First-principles data

one Li atom on free-standing monolayer h-BN with a single B vacancy, at 2% biaxial tension, where it lands, in a periodic sheet of 71 atoms; r2SCAN+rVV10; highest occupied molecular orbital (HOMO) energy with respect to the vacuum on the atom's side of the sheet -5.76 eV; E_LUMO vs. vacuum level on the side with the atom -4.38 eV
CH3N adsorbed on Si-terminated hexagonal MoSi2(10-11); rev-vdW-DF2 (remark: this method missed its lab check); formation energy relative to CH4(g), NH3(g) and H2(g) 0.16 eV
hydroxyl-terminated monoclinic HfO2(-111) with 2.3 terminal and 2.3 bridged OH per nm², band of the O-H stretch of hydrogen-bonded OH bonded to two Hf (the lower in wavenumber of 2 such; one mode per cell) at the reacting site after the step O-H* + HfI4 → O-HfI3* + HI, 1.3 nm² cell; rev-vdW-DF2 (remark: such values missed their lab check in r2SCAN+rVV10; the product may have lower forms); harmonic vibrational frequency 2824 cm-1
N2H4(a) → NH2NH(a) + H(a) on the Ir(111) surface with a preadsorbed fluorine density of 7.8 atoms/nm², 1.03 nm² cell; harmonic transition-state theory on r2SCAN+rVV10//rev-vdW-DF2 (remark: the same calculation in rev-vdW-DF2 missed its lab check on clean surfaces' barriers; the barrier may be too high, as the path starts above the reactants' lowest state; any barrier to entering the layer is left out); log10 of the reactive sticking probability at 300 °C, assuming no blocking by the layer 0.0
amorphous InGaZnO4 (cooled at 3 K/ps), O atom (bonded to 2 In, 1 Ga and 1 Zn; 3.30 Å from the defect) at an O vacancy (charge 0; the missing O was bonded to 1 In, 1 Ga and 1 Zn; nearest metals In at 1.7 Å, Zn at 2.0 Å, Ga at 2.1 Å, Zn at 2.8 Å and Ga at 3.1 Å); DFT-r2SCAN (remark: such values missed their lab check; a learned potential made the glass; it may ionize in a larger cell); oxygen-17 quadrupolar coupling C_Q -3.12 MHz; asymmetry parameter η of the electric field gradient tensor 0.50
amorphous oxide with a metal composition of In:Ga:Zn = 5:1:6, O atom (of those within 4 Å) whose 1s level changes most at interstitial H (charge -1); r2SCAN ΔSCF (remark: not checked against measurements; a learned potential made the glass; without the cell's charged background, about 0.2 eV higher per unit of positive charge; some sites include a lasting rearrangement of the glass; most sites probably have a lower form); mean O 1s core-level binding-energy shift over 16 sites (relative to the O mean in the defect-free film) -0.13 eV; minimum ΔEB(O 1s) over 16 sites, referenced to the mean for O in the defect-free film -0.78 eV; shift in O 1s core-electron binding energy (ΔCEBE) from the O average of the film without defects, maximum of 16 sites 0.65 eV; site-averaged oxygen 1s core-electron binding energy shift (ΔCEBE) for the 3 sites bonded to 2 indium and 2 zinc atoms, relative to the oxygen mean in the defect-free film -0.28 eV; site-averaged oxygen 1s core-electron binding energy shift (ΔCEBE) for the 3 sites bonded to 1 indium and 3 zinc atoms, relative to the oxygen mean in the defect-free film -0.20 eV
addition channel of the gas-phase MoO2F2 + H2O reaction leading to MoO(OH)2F2; transition-state theory with Eckart tunneling on ωB97M-V//ωB97X-D3(BJ) (remark: not checked against measurements; may be far slower at low pressure); log10 of the high-pressure-limit rate constant (cm³ molecule⁻¹ s⁻¹) at 100 °C -21.7; log10 of the high-pressure-limit rate constant (cm³ molecule⁻¹ s⁻¹) at 200 °C -20.1; log10 of the high-pressure-limit rate constant (cm³ molecule⁻¹ s⁻¹) at 300 °C -19.0; log10 of the high-pressure-limit rate constant (cm³ molecule⁻¹ s⁻¹) at 400 °C -18.2
bare TiN(100), reaction [C5H7O2]* + TiCl4 → Cl* + [C5H7O2]TiCl3* at a full inhibitor layer of acetylacetone (enol) (bound by Hacac → C5H7O2* + ½ H2; 3.4 per nm²), less one molecule per cell,, 1.78 nm² cell, gas at 10 Pa; transition-state theory on r2SCAN+rVV10 (remark: not checked against measurements; from a constrained structure, not a true saddle; the adsorbed precursor is ionized, so this holds only at about one per cell; the product can fall back, so it assumes a further step that takes 1 s; with estimated vibrations); lg(r_net / s⁻¹) per site, competing pathways excluded, T = 150 °C 2.3; lg(r_net / s⁻¹) per site, competing pathways excluded, T = 250 °C -0.7; lg(r_net / s⁻¹) per site, competing pathways excluded, T = 350 °C -2.7
gas-phase reaction B(SMe)3 → B(SMe)2 + SMe; a collision-limit estimate on PBE0-D3(BJ) (remark: not checked against measurements); log10 of an upper bound on the high-pressure rate constant in s⁻¹ at 200 °C -24.3; log10 of an upper bound on the high-pressure rate constant in s⁻¹ at 300 °C -16.6; log10 of an upper bound on the high-pressure rate constant in s⁻¹ at 400 °C -11.2
bare (10-10)-oriented GaN substrate, etch step NF3(g) → 3 F (each on 1 Ga) + N (on 1 N), which frees N2 (NF3 breaking its N-F bond), 0.99 nm² cell; transition-state theory on HSE06-D3(BJ)//r2SCAN+rVV10 (remark: not checked against measurements); log₁₀[r(1 Torr, 25 °C)/s⁻¹] for reaction from the gas phase (r per free site) 0.2; log₁₀[r(1 Torr, 250 °C)/s⁻¹] for reaction from the gas phase (r per free site) 1.1; log₁₀[r(1 Torr, 600 °C)/s⁻¹] for reaction from the gas phase (r per free site) 1.9; common logarithm of the rate coefficient in s⁻¹ for crossing the barrier from the adsorbed state at 25 °C 6.7; common logarithm of the rate coefficient in s⁻¹ for crossing the barrier from the adsorbed state at 250 °C 9.4; common logarithm of the rate coefficient in s⁻¹ for crossing the barrier from the adsorbed state at 600 °C 11.0
non-crystalline Ga-Zn oxide of metal composition Ga:Zn = 1:2, O atom (neighbours Zn at 1.91 Å (which has 4 O), Zn at 2.01 Å (3 O), Zn at 2.05 Å (4 O), Zn at 2.19 Å (4 O); 3.65 Å from the defect) at an O vacancy holding one H (charge 0; as H on metal; the missing O was bonded to 2 Ga and 2 Zn; nearest metals Ga at 1.8 Å, Zn at 2.6 Å, Zn at 2.8 Å, Zn at 3.3 Å and Ga at 3.4 Å); LAK on r2SCAN geometries (remark: a learned potential made the glass; this form is never the stable one in HSE06); site-projected s spin magnetisation (PAW sphere) 0.005 electrons; p-electron spin moment of the atom within its PAW sphere 0.071 electrons
dissociative attachment of a free electron to SiHFBr (gas phase, products SiHBr⁻ and F); ωB97M-V//ωB97X-D3(BJ) (remark: not checked against measurements); 0 K thermochemical threshold energy 3.75 eV
interstitial N at the coincidence interface of B20 CoSi(001) with Ta-terminated WC-type TaN(0001), one solute atom per 1.54 nm², matched at 8:21 surface cells, rotated by 0°, TaN strained by -0.5% and -1.5%; RPBE (remark: the same calculation in r2SCAN missed its lab check; an idealized interface, with no sites tried inside the TaN; the interface was relaxed in a higher electronic state; the host has moments that may be an artifact; the conductor would break within itself first); solute-induced change in the work of separation per solute atom in the Rice-Wang model, solute on the TaN side after fracture (negative = embrittling) -1.84 eV
Re substituting for W in free-standing monolayer 2H-WTe2; rev-vdW-DF2 (remark: not checked against measurements); defect formation energy in the neutral charge state, with chemical potentials set by hcp Re and bcc W 0.96 eV
Mg–Hg pair (neutral atoms, isolated), lowest electronic state found, spin-unrestricted; scalar-relativistic r2SCAN; net number of unpaired spins at a separation of 2.2 Å 0.00; net number of unpaired spins at a separation of 2.4 Å 0.00; net number of unpaired spins at a separation of 2.6 Å 0.00; net number of unpaired spins at a separation of 2.8 Å 0.00; net number of unpaired spins at a separation of 3 Å 0.00
Al3 Ti1 (space group I4/mmm, No. 139), interstitial C diffusion; PBEsol on rescaled r2SCAN geometries (remark: not checked against measurements); diffusion barrier in the (001) plane without zero-point correction 2.11 eV; diffusion barrier in the (001) plane with r2SCAN zero-point correction 2.06 eV
CH2C(O)CC(CH)O* → CH2C(O)CC(C)O* + H* on Mo(110); harmonic transition-state theory on rev-vdW-DF2 (remark: this method missed its lab check on barriers); base-10 logarithm of the forward reaction rate constant in s⁻¹ at 200 °C 5.1; base-10 logarithm of the forward reaction rate constant in s⁻¹ at 300 °C 6.4; base-10 logarithm of the forward reaction rate constant in s⁻¹ at 400 °C 7.3; log10(k_rev/s⁻¹) at 300 °C, per site at unit coverages 2.7
Si dangling bond (backed by two Si and one Ge) with added F near the interface of SiO2 on Si0.75Ge0.25(110) strained to Si, 0.9 Å into the Si0.75Ge0.25 from interface 2; DFT-HSE06 (remark: one site in one model; the site was built around H, so may be tight; a lower structure may be missing; not checked against measurements); defect passivation energy with a reservoir of F2 molecules and a mid-gap Fermi level in Si0.75Ge0.25 (negative for an exothermic reaction) -4.52 eV; passivation reaction energy (negative if exothermic) from HF, releasing 1/2 H2 (Fermi level at mid-gap of Si0.75Ge0.25) -1.62 eV
amorphous SiO2 with one OH group to six Si (modelled as Si36O75H6), one N2 molecule, at one cell's lowest site, centred 3.08 Å from the nearest atom of the undisturbed glass, closest contact N to H 2.91 Å; r2SCAN on r2SCAN+rVV10 geometries (remark: not checked against measurements; the glass is a bond-switching model); solution energy E_sol (gas-phase reference, negative = bound) -0.03 eV
an intermediate of the gas-phase oxidative addition RhCl3 + SiH4 → RhH(SiH3)Cl3, singlet, with both the old and the new bonds; ωB97X-D3(BJ); Si-H internuclear distance for the bond broken in going from reactants to products 1.58 Å; Mayer bond order of the Si–H bond broken in the reaction 0.65; Rh–Si distance (bond formed in the reaction) 2.32 Å; Mayer bond index of the Rh-Si bond that the reaction creates 0.62; Rh–H distance (bond formed in the reaction) 1.83 Å; Mayer bond index of the Rh-H bond that the reaction creates 0.28
gas-phase ion-pair formation e⁻ + Nb(OMe) → Nb⁺ + OCH3⁻ + e⁻; CCSD(T)//ωB97X-D3(BJ) (remark: not checked against measurements; an atom's spin-orbit lowering may be too small); 0 K thermochemical threshold energy 9.54 eV
P atom adsorbed on IrSi(011), Si-terminated, in the setting with b < a < c; rev-vdW-DF2; shortest P–Si bond length between adsorbate and surface 2.25 Å; shortest P–Ir bond length between adsorbate and surface 2.49 Å
bare (110) face of RuAl, Cl atom (bonded to Al and 2 Ru of the surface; one of 2 alike) of reacted SiMe2Cl2 (split into C2H6Si (on Ru) and 2 × Cl (on Al and Ru)), coverage 1.00 per nm²; RPBE ΔSCF on r2SCAN+rVV10 geometries (remark: its lab check passed, but had no case like this; other products may be lower); Cl 2p3/2 XPS peak position on a Fermi-referenced binding-energy scale calibrated with one measured line 198.89 eV
densified a-SiO2, one N2 molecule, at one cell's lowest site, centred 2.97 Å from the nearest atom of the undisturbed glass, closest contact N to O 2.97 Å, at rest; r2SCAN+rVV10 (remark: the glass is a bond-switching model); total Bader charge of the molecule -0.01 e; bond length r of the molecule 1.111 Å; maximum host-atom displacement 0.08 Å; deformation energy of the glass 0.01 eV
W(110) (clean surface), C atom (in C6H17N3Si; bonded to 3 H and N; C-N 1.47 Å; one of 4 alike) of reacted SiH(NMe2)3 (split into C6H18N3Si (on W) and H (on W)), coverage 0.88 per nm²; RPBE ΔSCF on r2SCAN+rVV10 geometries (remark: its lab check passed, but had no case like this; other products may be lower); C 1s XPS peak position on a Fermi-referenced binding-energy scale calibrated with one measured line 285.60 eV
La2C3 (space group I-43d), r2SCAN structure; HSE06 + Boltzmann transport with a constant mean free path (remark: not checked against measurements); transverse ordinary magnetoresistance Δρ/ρ0 (three-axis mean, B × mean free path = 100 T·nm) 3.3 %; transverse ordinary magnetoresistance Δρ/ρ0 (three-axis mean, B × mean free path = 1000 T·nm) 89 %; ordinary (orbital) longitudinal magnetoresistance averaged over three axes at a field–mean-free-path product of 100 T nm 1.4 %; ordinary (orbital) longitudinal magnetoresistance averaged over three axes at a field–mean-free-path product of 1000 T nm 15 %
the aqueous equilibrium [Ce(C2H4NO2)(H2O)7]²⁺ + C2H4NO2⁻ ⇌ [Ce(C2H4NO2)2(H2O)5]⁺ + 2 H2O, ligand, in any protonation state: glycinate; PBE0-D3(BJ)/SMD//B3LYP-D4 with no outer waters (remark: the same calculation in ωB97M-V/SMD missed its lab check; the method's mean absolute error on like measurements is 8.8 log units); log10 of the complex formation constant at 25 °C 9.4
beta-Si3N4 (0001) (clean surface), C atom (bonded to H and 2 C, and to N of the surface) of intact adsorbed RuCp2, coverage 0.67 per nm²; r2SCAN ΔSCF on r2SCAN+rVV10 geometries (remark: its lab check passed, but had no case like this; the surface is metastable, as it has a lower form; partly dissociated, with a bond stretched by over 18%); binding energy Eb of the carbon 1s level with respect to the vacuum level of the surface without adsorbates (calibrated to one measured line) 291.51 eV
Ta (space group Im-3m, No. 229), freestanding 1.4-nm-thick (110)-oriented thin film, 6 atomic layers; RPBE on rescaled r2SCAN geometries (remark: not checked against measurements); energy per atom relative to the bulk crystal at 0 K 0.365 eV per atom; excess energy per unit nominal surface area at 0 K 2.22 J/m^2
the gas-phase reaction GaEt3 + H2O → GaEt2(OH) + C2H6; transition-state theory on ωB97M-V//PBE0-D3(BJ) (remark: not checked against measurements; the barrier from the reactants' complex may be much higher); log10 of the pseudo-first-order rate coefficient (s⁻¹) at 200 °C under 100 Pa of the co-reactant -2.8; log10 of the pseudo-first-order rate coefficient (s⁻¹) at 300 °C under 100 Pa of the co-reactant -1.8; log10 of the pseudo-first-order rate coefficient (s⁻¹) at 400 °C under 100 Pa of the co-reactant -1.1
Si3 Ti5 (space group P6_3/mcm, No. 193), Zn diffusing by the vacancy mechanism, on Ti's site, paired with a vacancy of Ti, rich limits set by the pure elements or spontaneous vacancies, ignoring other compounds; optB86b-vdW on r2SCAN geometries (remark: the same calculation in r2SCAN missed its lab check; diffusion in real samples may be far faster); Ea for diffusion, equilibrium cv, Ti-rich 5.03 eV; Ea for diffusion, equilibrium cv, Si-rich 3.79 eV
Mg-doped antipolar orthorhombic Pbca HfO2 with 3.12% Mg on the cation sites and 1.56% charge-compensating O vacancies on the O sites, clamped to the polar phase's (111) plane at +1% biaxial strain, in its own lowest orientation, one quasi-random Hf31MgO63 cell; DFT-PBEsol (remark: not checked against measurements); energy relative to the polar orthorhombic Pca2_1 film -7.9 meV per formula unit